{"formula": "Nb(110) [Im-3m]/ZnTe(110) [F-43m]", "xc": "r2SCAN+rVV10 with HSE06 band edges", "remark": "this method failed a lab check: a barrier's change between two metals on one substrate", "electron Schottky barrier [eV]": 0.746, "hole Schottky barrier [eV]": 1.29}